Ca2N contact to 1L-ZrNCl
functional: r2SCAN+rVV10 with HSE06 band edges
remark: the sheet didn't stay whole; this method failed a lab check: a barrier's change between two contacts, against spectra
ΦBn: -0.477 eV
ΦBp: 3.36 eV